r2SCAN+rVV10//rev-vdW-DF2 gives the reaction H2* + O* → OH* + H* on Ru(0001) precovered with 7.9 O per nm² (1.02 nm² cell) (remark: not checked against measurements) an energy change of the surface reaction, each species adsorbed on its own of -0.25 eV.
r2SCAN+rVV10//rev-vdW-DF2 gives ring cleavage of surface-bound cyclo[CCCHCHCH] to give the open-chain species CCHCHCHC* on Mo(110) (remark: not checked against measurements) an energy change of the surface reaction, each species adsorbed on its own of -0.46 eV.
ωB97M-V//r2SCAN+rVV10 gives the reaction O-[C3H9Si]* + Ta(NMe2)5 → O-Ta(NMe2)4* + [C3H9Si]NMe2 (Ta(NMe2)5 = pentakis(dimethylamido)tantalum) at a full inhibitor layer of (dimethylamino)trimethylsilane (bound by SiMe3(NMe2) + H* → SiC3H9* + C2H7N; 0.7 per nm²) on methylated amorphous SiO₂ with 2.8 × 10¹⁴ Si-CH₃/cm² and 1.4 × 10¹⁴ OH/cm² (SiOCH model) (1.45 nm² cell) (remark: not checked against measurements; one patch of a glass that a learned potential made; the separated products may be too high; the slab may have a lower form) an overall reaction energy, separated reactants to separated products of -0.53 eV.